First-principles data

CsAsSe₃ (P2₁/c) | r2SCAN+rVV10 | total magnetic moment per atom 0.00 μB per atom
double perovskite Ba₂CoMoO₆ | r2SCAN+U | total magnetic moment per atom 0.00 μB per atom
RbPtSi (Cmce) | r²SCAN | total magnetic moment per atom 0.00 μB per atom
BiInTe (P3̄m1) | r2SCAN+rVV10 | total magnetic moment per atom 0.00 μB per atom